Formula & System & Functional & Remark & Result \\
\hline
bare W(110) slab & reaction MoCl5 → MoCl4* + Cl* at a full inhibitor layer of p-toluidine (bound by toluidine → C7H8N* + ½ H2; 2.0 per nm²), less one molecule per cell,, 1.48 nm² cell & rev-vdW-DF2//r²SCAN+rVV10 & not checked against measurements; from a constrained structure, not a true saddle & ΔE‡ relative to the separated reactants -6.93 eV; E$_{TS}$ − E$_{IS}$, with the adsorbed state as initial state (IS) 0.15 eV; transition-state energy difference between the inhibited and uninhibited surfaces (inhibited − uninhibited, each at its best site) -0.79 eV \\
non-crystalline SiO$_{2}$ with 4.1 surface OH groups per square nanometer & reaction O-H* + HfCpCl3 → O-HfCl3* + CpH (HfCpCl3 = trichloro(cyclopentadienyl)hafnium) at a full inhibitor layer of bis(dimethylamino)dimethylsilane (bound by SiMe2(NMe2)2 + H* → SiC4H12N* + C2H7N; 2.1 per nm²), less one molecule per cell,, 1.45 nm² cell & HSE06-D3(BJ)//r²SCAN+rVV10 & not checked against measurements; one patch of a glass that a learned potential made; the reference layer relaxed to a lower form; the slab has a lower form & ΔE‡ relative to the separated reactants 0.78 eV; E$_{TS}$ − E$_{IS}$, with the adsorbed state as initial state (IS) 1.63 eV; transition-state energy difference between the inhibited and uninhibited surfaces (inhibited − uninhibited, each at its best site) 0.77 eV; reaction energy with the products still adsorbed, referenced to the separated reactants 0.06 eV; ΔE$_{r}$ for non-interacting reactants going to non-interacting products -0.05 eV \\
β-Si3N4(0001) with 6.0 OH and 6.0 NH per nm², carrying the product of O-H* + Ru(EtCp)2 → O-Ru(EtCp)* + EtCpH & reaction Ru(EtCp)* + H2 → RuH(EtCp)* + H* (with that H on an atom that held the fragment), 1.50 nm² cell & optB88-vdW//r²SCAN+rVV10 & not checked against measurements; the slab has a lower form & ΔE‡ relative to the separated reactants 0.64 eV; reaction energy with the products still adsorbed, referenced to the separated reactants 0.02 eV \\
bare Cu(111) slab & reaction [C2H3O2]* + AlMe3 → Me* + [C2H3O2]AlMe2* (AlMe3 = trimethylaluminium) at a full inhibitor layer of acetic acid (bound by AcOH → C2H3O2* + ½ H2; 6.7 per nm²), less one molecule per cell,, 1.48 nm² cell & rev-vdW-DF2//r²SCAN+rVV10 & not checked against measurements & ΔE‡ relative to the separated reactants -0.15 eV; E$_{TS}$ − E$_{IS}$, with the adsorbed state as initial state (IS) 0.67 eV; reaction energy with the products still adsorbed, referenced to the separated reactants -1.84 eV \\
non-crystalline Al$_{2}$O$_{3}$ with 7.2 surface OH groups per square nanometer & reaction O-[C4H12NSi]* + MoCp2H2 → O-MoH(C5H5)2* + [C4H12NSi]H (MoCp2H2 = bis(cyclopentadienyl)dihydridomolybdenum) at a full inhibitor layer of bis(dimethylamino)dimethylsilane (bound by SiMe2(NMe2)2 + H* → SiC4H12N* + C2H7N; 1.8 per nm²), less one molecule per cell,, 1.11 nm² cell & optB88-vdW//r²SCAN+rVV10 & not checked against measurements; from a constrained structure, not a true saddle; one patch of a glass that a learned potential made; the slab has a lower form & ΔE‡ relative to the separated reactants 1.74 eV; E$_{TS}$ − E$_{IS}$, with the adsorbed state as initial state (IS) 3.03 eV \\
non-crystalline HfO$_{2}$ with 6.7 surface OH groups per square nanometer & reaction O-H* + HfCp2Cl2 → O-Hf(C5H5)2Cl* + HCl (HfCp2Cl2 = dichlorobis(cyclopentadienyl)hafnium) at a full inhibitor layer of butanethiol (bound by BuSH + OH* → C4H9S* + H2O; 3.3 per nm²), 1.19 nm² cell & optB88-vdW//r²SCAN+rVV10 & not checked against measurements; from a constrained structure, not a true saddle; one patch of a glass that a learned potential made; the products lie above the transition state; the top may be a constrained point on the way into the layer & ΔE‡ relative to the separated reactants 0.65 eV; transition-state energy difference between the inhibited and uninhibited surfaces (inhibited − uninhibited, each at its best site) 1.33 eV \\
bare Ru(0001) slab & reaction HfCl4 → HfCl3* + Cl* at a full inhibitor layer of benzaldehyde (bound by benzaldehyde → C7H5O* + ½ H2; 2.5 per nm²), less one molecule per cell,, 1.57 nm² cell & r²SCAN+rVV10 & not checked against measurements; an unconfirmed saddle; the inhibitors move aside, over an unknown barrier & ΔE‡ relative to the separated reactants -0.72 eV; E$_{TS}$ − E$_{IS}$, with the adsorbed state as initial state (IS) 0.91 eV; transition-state energy difference between the inhibited and uninhibited surfaces (inhibited − uninhibited, each at its best site) 2.09 eV \\